Calculated properties

With transition-state theory on ωB97M-V//r²SCAN+rVV10, we obtain for the reaction O-H* + GeCl4 → O-GeCl3* + HCl on amorphous SiO2 with 4.1 OH per nm² (1.45 nm² cell, gas at 10 Pa) (remark: r2SCAN+rVV10 missed its lab check on sticking probabilities; a higher saddle may lie on the way; one patch of a glass that a learned potential made; the adsorbed and transition states count from slightly different forms of the surface; the slab has a lower form) a base-10 logarithm of the per-site net rate in s⁻¹ at 150 °C, assuming no competing reactions of -6.2, a base-10 logarithm of the per-site net rate in s⁻¹ at 250 °C, assuming no competing reactions of -5.1, a base-10 logarithm of the per-site net rate in s⁻¹ at 350 °C, assuming no competing reactions of -4.3 and a base-10 logarithm of the per-site net rate in s⁻¹ at 450 °C, assuming no competing reactions of -3.8.
Calculations on the reaction [C6H17N2Si]* + Hf(NMe2)4 → NMe2* + [C6H17N2Si]Hf(NMe2)3* (Hf(NMe2)4 = tetrakis(dimethylamido)hafnium) at a full inhibitor layer of bis(dimethylamino)dimethylsilane (bound by SiMe2(NMe2)2 → SiC6H17N2* + ½ H2; 2.0 per nm²) on clean Mo(110) (lateral cell area 1.54 nm², under 10 Pa of gas) with transition-state theory on optB88-vdW//r²SCAN+rVV10 (remark: not checked against measurements; from a constrained structure, not a true saddle; the final products' energy is unknown; with estimated vibrations) yield a base-10 logarithm of the per-site net rate in s⁻¹ at 150 °C, assuming no competing reactions of -33.8, a base-10 logarithm of the per-site net rate in s⁻¹ at 250 °C, assuming no competing reactions of -28.6 and a base-10 logarithm of the per-site net rate in s⁻¹ at 350 °C, assuming no competing reactions of -24.9.
Calculations on the reaction [C5H9O2]* + MoO2Cl2 → Cl* + [C5H9O2]MoO2Cl at a full inhibitor layer of pivalic acid (bound by tBuCOOH + NH2* → C5H9O2* + NH3; 3.4 per nm²), less one molecule per cell, on amorphous Si3N4 surface with 4.3 NH2 nm⁻² and 4.3 NH nm⁻² (lateral cell area 1.16 nm², under 10 Pa of gas) with transition-state theory on HSE06-D3(BJ)//r²SCAN+rVV10 (remark: not checked against measurements; from a constrained structure, not a true saddle; its edge-sharing tetrahedra may be unusually reactive; one patch of a glass that a learned potential made; the slab has a lower form; with estimated vibrations) yield a base-10 logarithm of the per-site net rate in s⁻¹ at 250 °C, assuming no competing reactions of -5.1, a base-10 logarithm of the per-site net rate in s⁻¹ at 400 °C, assuming no competing reactions of -4.4 and a base-10 logarithm of the per-site net rate in s⁻¹ at 550 °C, assuming no competing reactions of -3.9.
With transition-state theory on optB88-vdW//r²SCAN+rVV10, we obtain for the reaction Mo(C6H6)2 → C12H11Mo* + H* (by C-H scission) at a full inhibitor layer of (dimethylamino)trimethylsilane (bound by SiMe3(NMe2) → SiC5H14N* + ½ H2; 2.0 per nm²), less one molecule per cell, on bare W(110) (1.48 nm² cell, gas at 10 Pa) (remark: not checked against measurements; a structure isn't fully relaxed; assumes that the H is carried off; with estimated vibrations) a base-10 logarithm of the per-site net rate in s⁻¹ at 150 °C, assuming no competing reactions of 4.2, a base-10 logarithm of the per-site net rate in s⁻¹ at 250 °C, assuming no competing reactions of 4.2 and a base-10 logarithm of the per-site net rate in s⁻¹ at 350 °C, assuming no competing reactions of 4.1.
With transition-state theory on HSE06-D3(BJ)//r²SCAN+rVV10, we obtain for the reaction [C6H5N]H* + Hf(NMe2)4 → [C6H5N]Hf(NMe2)3* + HNMe2 (Hf(NMe2)4 = tetrakis(dimethylamido)hafnium) at a full inhibitor layer of aniline (bound by aniline + OH* → C6H6N* + H2O; 3.9 per nm²), less one molecule per cell, on amorphous Ta2O5 with 4.7 OH per 100 Å² of surface (lateral cell area 1.27 nm², under 10 Pa of gas) (remark: not checked against measurements; from a constrained structure, not a true saddle; one patch of a glass that a learned potential made; the slab has a lower form; the true top may be higher; with estimated vibrations) a base-10 logarithm of the per-site net rate in s⁻¹ at 150 °C, assuming no competing reactions of -7.3, a base-10 logarithm of the per-site net rate in s⁻¹ at 250 °C, assuming no competing reactions of -7.2 and a base-10 logarithm of the per-site net rate in s⁻¹ at 350 °C, assuming no competing reactions of -7.1.
With transition-state theory on r²SCAN+rVV10, we obtain for the reaction RuO4 → RuO3* + O* at a full inhibitor layer of (dimethylamino)trimethylsilane (bound by SiMe3(NMe2) → SiC5H14N* + ½ H2; 1.9 per nm²), less one molecule per cell, on clean Ru(0001) (lateral cell area 1.57 nm², under 10 Pa of gas) (remark: not checked against measurements; an unconfirmed saddle; with estimated vibrations) a base-10 logarithm of the per-site net rate in s⁻¹ at 150 °C, assuming no competing reactions of 4.3, a base-10 logarithm of the per-site net rate in s⁻¹ at 250 °C, assuming no competing reactions of 4.3 and a base-10 logarithm of the per-site net rate in s⁻¹ at 350 °C, assuming no competing reactions of 4.2.
With transition-state theory on HSE06-D3(BJ)//r²SCAN+rVV10, we obtain for the reaction O-H* + Hf(NMe2)4 → O-Hf(NMe2)3* + HNMe2 (Hf(NMe2)4 = tetrakis(dimethylamido)hafnium) at a full inhibitor layer of pivalic acid (bound by tBuCOOH + OH* → C5H9O2* + H2O; 3.3 per nm²) on amorphous HfO2 with 6.7 OH per nm² (1.19 nm² cell, gas at 10 Pa) (remark: not checked against measurements; a surface atom is drawn up, over an unknown barrier; an unconfirmed saddle; one patch of a glass that a learned potential made; with estimated vibrations) a base-10 logarithm of the per-site net rate in s⁻¹ at 150 °C, assuming no competing reactions of -28.9, a base-10 logarithm of the per-site net rate in s⁻¹ at 250 °C, assuming no competing reactions of -24.5 and a base-10 logarithm of the per-site net rate in s⁻¹ at 350 °C, assuming no competing reactions of -21.4.
Calculations on the reaction [C2H5O]* + Ru(EtCp)2 → EtCp* + [C2H5O]Ru(EtCp) (Ru(EtCp)2 = bis(ethylcyclopentadienyl)ruthenium) at a full inhibitor layer of ethanol (bound by EtOH → C2H5O* + ½ H2; 6.7 per nm²), less one molecule per cell, on clean TiN(100) surface (lateral cell area 1.78 nm², under 10 Pa of gas) with transition-state theory on optB88-vdW//r²SCAN+rVV10 (remark: not checked against measurements; a lower path may exist; from a constrained structure, not a true saddle; its electronic state is in doubt; the final products' energy is unknown; with estimated vibrations) yield a base-10 logarithm of the per-site net rate in s⁻¹ at 150 °C, assuming no competing reactions of -62.3, a base-10 logarithm of the per-site net rate in s⁻¹ at 250 °C, assuming no competing reactions of -50.6 and a base-10 logarithm of the per-site net rate in s⁻¹ at 350 °C, assuming no competing reactions of -42.6.
Calculations on the reaction Ru(EtCp)(NC4H4) → Ru(NC4H4)* + EtCp* (Ru(EtCp)(NC4H4) = (ethylcyclopentadienyl)(pyrrolyl)ruthenium) on monoclinic ZrO2(-111), hydroxylated (4.5 bridging OH per nm²) (lateral cell area 1.33 nm², under 10 Pa of gas) with transition-state theory on HSE06-D3(BJ)//r²SCAN+rVV10 (remark: r2SCAN+rVV10 missed its lab check on sticking probabilities; the product can fall back, so it assumes a further step that takes 1 s; with estimated vibrations) yield a base-10 logarithm of the per-site net rate in s⁻¹ at 150 °C, assuming no competing reactions of -30.8, a base-10 logarithm of the per-site net rate in s⁻¹ at 250 °C, assuming no competing reactions of -24.8, a base-10 logarithm of the per-site net rate in s⁻¹ at 350 °C, assuming no competing reactions of -21.2 and a base-10 logarithm of the per-site net rate in s⁻¹ at 450 °C, assuming no competing reactions of -20.1.
With transition-state theory on ωB97M-V//r²SCAN+rVV10, we obtain for the reaction Si2H6 → SiH2(SiH3)* + H* (opening one of the surface's Si-Si bonds) on Si(100)-(2×1):H with one H per dimer atom (lateral cell area 1.18 nm², under 10 Pa of gas) (remark: r2SCAN+rVV10 missed its lab check on sticking probabilities; with estimated vibrations) a base-10 logarithm of the per-site net rate in s⁻¹ at 150 °C, assuming no competing reactions of -22.1, a base-10 logarithm of the per-site net rate in s⁻¹ at 250 °C, assuming no competing reactions of -17.6, a base-10 logarithm of the per-site net rate in s⁻¹ at 350 °C, assuming no competing reactions of -14.5 and a base-10 logarithm of the per-site net rate in s⁻¹ at 450 °C, assuming no competing reactions of -12.3.
Calculations on the reaction MoCl5 → MoCl4* + Cl* at a full inhibitor layer of 1-octanethiol (bound by OctSH + OH* → C8H17S* + H2O; 4.5 per nm²), less one molecule per cell, on amorphous Al2O3 with 7.2 OH per nm² (1.11 nm² cell, gas at 10 Pa) with transition-state theory on HSE06-D3(BJ)//r²SCAN+rVV10 (remark: not checked against measurements; a product has no bond to the surface, and might desorb; a surface atom is drawn up, over an unknown barrier; from a constrained structure, not a true saddle; its electronic state is in doubt; one patch of a glass that a learned potential made; the product can fall back, so it assumes a further step that takes 1 s; the slab has a lower form; with estimated vibrations) yield a base-10 logarithm of the per-site net rate in s⁻¹ at 250 °C, assuming no competing reactions of -8.0, a base-10 logarithm of the per-site net rate in s⁻¹ at 400 °C, assuming no competing reactions of -9.2 and a base-10 logarithm of the per-site net rate in s⁻¹ at 550 °C, assuming no competing reactions of -10.0.
With transition-state theory on rev-vdW-DF2//r²SCAN+rVV10, we obtain for the reaction Ru(dmbd)(CO)3 → Ru(dmbd)(CO)2* + CO* (Ru(dmbd)(CO)3 = tricarbonyl(2,3-dimethylbutadiene)ruthenium) at a full inhibitor layer of pyridine (bound by pyridine → C5H4N* + ½ H2; 4.7 per nm²), less one molecule per cell, on clean Cu(111) (lateral cell area 1.48 nm², under 10 Pa of gas) (remark: not checked against measurements; an unconfirmed saddle; the product can fall back, so it assumes a further step that takes 1 s; with estimated vibrations) a base-10 logarithm of the per-site net rate in s⁻¹ at 150 °C, assuming no competing reactions of -21.3, a base-10 logarithm of the per-site net rate in s⁻¹ at 250 °C, assuming no competing reactions of -17.9 and a base-10 logarithm of the per-site net rate in s⁻¹ at 350 °C, assuming no competing reactions of -16.6.
Calculations on the reaction OH* + H2 → H* + H2O on amorphous WO3 with an OH density of 4.1 nm⁻², as a model of native W oxide (lateral cell area 1.46 nm², under 10 Pa of gas) with transition-state theory on ωB97M-V//r²SCAN+rVV10 (remark: r2SCAN+rVV10 missed its lab check on barriers; an upper limit; from a constrained structure, not a true saddle; one patch of a glass that a learned potential made; with estimated vibrations) yield a base-10 logarithm of the per-site net rate in s⁻¹ at 150 °C, assuming no competing reactions of -17.3, a base-10 logarithm of the per-site net rate in s⁻¹ at 250 °C, assuming no competing reactions of -13.2, a base-10 logarithm of the per-site net rate in s⁻¹ at 350 °C, assuming no competing reactions of -10.5 and a base-10 logarithm of the per-site net rate in s⁻¹ at 450 °C, assuming no competing reactions of -8.4.
With transition-state theory on rev-vdW-DF2//r²SCAN+rVV10, we obtain for the reaction Mo(CO)5* + H2 → Mo(CO)5(H2) (which leaves the surface) on amorphous TiO2 substrate (OH coverage 4.1 nm⁻²) on which Mo(CO)6 has reacted to give surface-bound Mo(CO)5 and free CO (lateral cell area 1.46 nm², under 10 Pa of gas) (remark: not checked against measurements; one patch of a glass that a learned potential made) a base-10 logarithm of the per-site net rate in s⁻¹ at 150 °C, assuming no competing reactions of -4.5, a base-10 logarithm of the per-site net rate in s⁻¹ at 250 °C, assuming no competing reactions of -2.9, a base-10 logarithm of the per-site net rate in s⁻¹ at 350 °C, assuming no competing reactions of -1.8 and a base-10 logarithm of the per-site net rate in s⁻¹ at 450 °C, assuming no competing reactions of -0.9.